Calculated properties

Task: estimate the HSE result for a vacancy–chlorine defect pair (v_Si–Cl_C) in 4H-silicon carbide in P6₃mc, hexagonal (4H polytype, charge +2, spin 3/2, on the hexagonal site of Si and the quasi-cubic site of C, about Cs symmetry, nucleus: C with 3 Si at 1.84 to 1.85 Å, with the most spin, mean of 3 alike) (remark: a state with opposed spins is lower; the ground state is unsure).
Answer: ¹³C hyperfine tensor eigenvalue with the smallest absolute value 11.3 MHz, intermediate-magnitude principal value of the ¹³C hyperfine tensor 11.5 MHz, largest-magnitude principal value of the ¹³C hyperfine tensor 75.6 MHz and core-polarization contribution to the ¹³C isotropic hyperfine coupling constant -24.6 MHz